Calculations on a (1 1 -1)-oriented surface of barium nickel nitride Ba8Ni6N7 (C2/c) (terminated by half a plane of Ba over BaNi and N) with DFT-r2SCAN yield a local magnetic moment of the topmost Ni atoms of 0.14 μ_B.
Calculations on the (100) surface of Fe2Co3Ni2 (C2/m) (ending in Fe over Co) with DFT-r2SCAN yield a local magnetic moment of the topmost Fe atoms of 3.18 μ_B, a local magnetic moment of the topmost Co atoms of 2.04 μ_B and a local magnetic moment of the topmost Ni atoms of 0.78 μ_B.
Calculations on a (1 2 3)-oriented surface of LiCuVO4 (lithium copper vanadate) (Imma) (terminated by O over half a plane of Li, V, 2 O, O, O, LiCu2 and O) with DFT-r2SCAN yield a local magnetic moment of the topmost Cu atoms of 0.60 μ_B.
With r2SCAN+U, we obtain for a (01-12)-oriented surface of cobalt ruthenium fluoride CoRuF6 (R-3) (terminated by half a plane of F over 2 F, CoRu, 2 F, 2 F and 2 F) a local magnetic moment of the topmost Co atoms of 2.59 μ_B and a local magnetic moment of the topmost Ru atoms of 1.07 μ_B.
With r2SCAN+U, we obtain for the (010) surface of HfMoO4 (C2/m) (ending in O over HfMoO2) a local magnetic moment of the topmost Mo atoms of 1.06 μ_B.
Calculations on the hexagonal FeInO3 (10-11) surface (terminated by half a plane of O over half a plane of FeO, half a plane of In, half a plane of FeO, half a plane of O and In) with r2SCAN+U yield a local magnetic moment of the topmost Fe atoms of 3.71 μ_B.
With DFT-r2SCAN, we obtain for the intermetallic FeCo (1 1 1) surface (Fd-3m) (terminated by Fe over Co) a local magnetic moment of the topmost Fe atoms of 3.12 μ_B and a local magnetic moment of the topmost Co atoms of 1.95 μ_B.
With DFT-r2SCAN, we obtain for the intermetallic Ni3Pt5 (1 0 4) surface (P4/mmm) (terminated by Ni3Pt5 over Ni3Pt5) a local magnetic moment of the topmost Pt atoms of 0.22 μ_B and a local magnetic moment of the topmost Ni atoms of 1.17 μ_B.
Calculations on a (1 0 0)-oriented surface of cobalt tin oxide CoSn2O5 (Cmcm) (terminated by CoSn2O5 over CoSn2O5) with r2SCAN+U yield a local magnetic moment of the topmost Co atoms of 2.55 μ_B.
Calculations on a (01-12)-oriented surface of Cr2(SO4)3 (chromium(III) sulphate) (R-3) (terminated by O over O and O) with r2SCAN+U yield a local magnetic moment of the topmost Cr atoms of 2.37 μ_B.
Calculations on a (1 0 3)-oriented surface of SrFe2As2 (Sr-122) (I4/mmm) (terminated by Fe over As) with DFT-r2SCAN yield a local magnetic moment of the topmost Fe atoms of 2.93 μ_B.
Calculations on the stannite-type copper manganese tin selenide (0 0 1) surface (terminated by half a plane of Cu over 2 Se, pattern: 1 of 2 that end so) with DFT-r2SCAN yield a local magnetic moment of the topmost Mn atoms of 4.28 μ_B.
Calculations on a (10-11)-oriented surface of titanium chromium carbide Ti4CrC5 (R-3m) (terminated by half a plane of C over Ti, C, Ti, C and Cr) with DFT-r2SCAN yield a local magnetic moment of the topmost Cr atoms of 1.16 μ_B.
Calculations on the (011) surface of V6ZnAl5 (Immm) (ending in half a plane of Zn over V) with DFT-r2SCAN yield a local magnetic moment of the topmost V atoms of 2.34 μ_B.
Calculations on a (0001)-oriented surface of iron niobium sulfide FeNb3S6 (P6322) (terminated by half a plane of Fe over 3 S) with DFT-r2SCAN yield a local magnetic moment of the topmost Fe atoms of 2.97 μ_B.
With r2SCAN+U, we obtain for a (1 3 0)-oriented surface of calcium titanium oxide CaTi2O4 (Cmcm) (terminated by CaO over 2 O) a local magnetic moment of the topmost Ti atoms of 0.64 μ_B.
With DFT-r2SCAN, we obtain for the intermetallic Sc2Co3Ir (01-12) surface (R-3m) (terminated by half a plane of Co over Sc) a local magnetic moment of the topmost Co atoms of 1.84 μ_B.
Calculations on a (1 0 1)-oriented surface of potassium copper aluminum fluoride KCuAlF6 (Pnma) (terminated by F over Cu and K) with DFT-r2SCAN yield a local magnetic moment of the topmost Cu atoms of 0.72 μ_B.
Calculations on the BaCuP2O7 (0 0 1) surface (P-1) (terminated by BaO over PO2) with DFT-r2SCAN yield a local magnetic moment of the topmost Cu atoms of 0.71 μ_B.
With DFT-r2SCAN, we obtain for a (1 0 0)-oriented surface of uranium ruthenium antimonide URuSb2 (P4/nmm) (terminated by URuSb2 over URuSb2) a local magnetic moment of the topmost U atoms of 2.31 μ_B.
Calculations on a (0 0 1)-oriented surface of scandium iron zinc carbide Sc2FeZnC (P4/mmm) (terminated by half a plane of FeZn over Sc2C) with DFT-r2SCAN yield a local magnetic moment of the topmost Fe atoms of 2.44 μ_B.
Calculations on the monoclinic bismuth manganite (0 0 1) surface (C2/c) (terminated by half a plane of Mn over O) with DFT-r2SCAN yield a local magnetic moment of the topmost Mn atoms of 3.53 μ_B.
With DFT-r2SCAN, we obtain for the intermetallic Cr2Al (1 0 1) surface (I4/mmm) (terminated by Cr over Al) a local magnetic moment of the topmost Cr atoms of 3.56 μ_B.
Calculations on the (10-3) surface of C9H4MnN2O4 (P21/c) (ending in O (out of C3ONH) over H (out of COH2), C (out of MnC2ON), CH (out of C2OH), CO (out of C2OH), MnCON (out of MnC2ON), COH (out of COH2), C3ONH, 2 C, C3NH (out of C3ONH) and COH2) with r2SCAN+rVV10 yield a local magnetic moment of the topmost Mn atoms of 4.01 μ_B.